First-principles data

| formula | case | method | remark | result |
|---|---|---|---|---|
| layered hexagonal (held flat) ZnO | clamped to the wurtzite phase's (0001) plane at -2% biaxial strain | r²SCAN+rVV10 | - | effective CN of Zn 3.0; mean bond distance of Zn to its bonded neighbours 1.827 Å; effective CN of O 3.0; mean bond distance of O to its bonded neighbours 1.827 Å |
| aqueous reaction Si(CH3)3(OSi(OH)3) + H2SO4 → Si(CH3)3(OS(O)2(OH)) + Si(OH)4 | 1 mol dm⁻³ in pure water, undissociated forms, no explicit solvent | PBE0-D3(BJ)/SMD//B3LYP-D4 | checked against only a few measurements | Gibbs free energy change for the reaction at 25 °C -5.6 kJ/mol |